Calculated properties

At the r2SCAN+rVV10 level, atomic O adsorbed on α-cristobalite SiO2(101) with 4.9 Si-CH3 per nm² (coverage 0.61 per nm²) (remark: at best metastable, as a reacted form is lower in r2SCAN+rVV10) shows an adsorbate net charge from Bader analysis of -0.06 e, an adsorption-induced change in vacuum level, ΔE_vac of 0.02 eV and a magnitude of the net Hirshfeld spin moment on the adsorbate of 1.89 μ_B.

At the r2SCAN+rVV10 level, SiHMe3 adsorbed on bare α-Al2O3(0001) (coverage 0.73 × 10¹⁴ cm⁻², molecular state) (remark: at best metastable, as a reacted form is lower in r2SCAN+rVV10) shows an adsorbate net charge from Bader analysis of 0.01 e and an adsorption-induced change in vacuum level, ΔE_vac of -0.57 eV.

At the rev-vdW-DF2 level, CH2CHCHC/Ir(211) shows a q_ads (Bader) of -0.39 e, a work function shift on adsorption at 1 adsorbate per 1.09 nm² of -0.67 eV and a largest harmonic frequency of the adsorbed species of 3068 cm^-1.

At the r2SCAN+rVV10 level, Ru(0001) with adsorbed SiH2 and no other surface species or termination layer (coverage 0.99 × 10¹⁴ cm⁻², molecular state) (remark: partly dissociated, with a bond stretched by over 18%; at best metastable, as a reacted form is lower in r2SCAN+rVV10) shows an adsorbate net charge from Bader analysis of 0.32 e and an adsorption-induced work function change of -0.17 eV.